{"formula": "BeAl₂S₄", "sg": "No. 82", "xc": "r²SCAN", "mean atomic volume [Å³ per atom]": 19.1}